Calculated properties

1. P4/nmm BaHCl(001) on Ibam Ba2ZnSb2(010): r2SCAN+rVV10 work of separation (WoS) 0.32 J/m^2, minimum distance across the interface d$_{min}$ 3.21 Å, interface dipole (ID) 0.12 eV
2. P42/mnm FeF2(101) on Ibam SiS2(100): r2SCAN+rVV10 work of separation (WoS) 0.24 J/m^2, minimum distance across the interface d$_{min}$ 2.69 Å, interface dipole (ID) 0.82 eV
3. Na(110) on Ta-ended TaN(0001) (ε-TaN structure): r2SCAN+rVV10 interfacial cleavage energy 1.83 J/m^2, W$_{ad}$ (capped at 2γ_metal) 0.53 J/m^2, Young's contact angle 0 deg, equilibrium interfacial distance d$_{0}$ 2.45 Å
4. trigonal La$_{2}$O$_{3}$ (0001) on a tetragonal MgSiAs$_{2}$ (110) substrate: r2SCAN+rVV10 work of separation (WoS) 0.90 J/m^2, minimum distance across the interface d$_{min}$ 1.65 Å, interface dipole (ID) -0.78 eV
5. cubic LaSn$_{3}$ (111) on a cubic V$_{3}$Si (111) substrate: r2SCAN+rVV10 work of separation (WoS) 2.68 J/m^2, minimum distance across the interface d$_{min}$ 2.68 Å, ΔΦ (LaSn$_{3}$ relative to V$_{3}$Si) -0.12 eV
6. fcc Au (111) on a ferroelectric orthorhombic ZrO$_{2}$ (210) substrate: r2SCAN+rVV10 (remark: this method failed a lab check: work of separation) work of separation (WoS) 0.89 J/m^2
7. tetragonal CdSnAs$_{2}$ (100) on a cubic CdSe (100) substrate, lattice match 3: r2SCAN+rVV10 interfacial separation energy per unit area 1.55 J/m^2, closest atomic contact across the interface 2.59 Å, interfacial dipole step Δ$_{dip}$ -1.47 eV
8. bcc Mo (110) on a hexagonal Hf (0001) substrate: r2SCAN+rVV10 work of separation (WoS) 4.75 J/m^2, minimum distance across the interface d$_{min}$ 2.61 Å, ΔΦ (Mo relative to Hf) -0.01 eV